DFT results

At the PBEsol molecular dynamics level, one impact of a neutral 5 eV Cl atom on reconstructed clean β-Si<sub>3</sub>N<sub>4</sub>(0001) (normal incidence, impact line 1.78 Å from a N atom 0.8 Å below the top and 0.46 Å from a Si atom 1.9 Å below the top, slab at 0 K) (remark: not checked against measurements; one trajectory, not a mean) shows a maximum depth d<sub>max</sub> of Cl below the topmost host atom (negative above it) of 0.25 Å and a greatest recoil energy of any of the slab's atoms of 0.89 eV.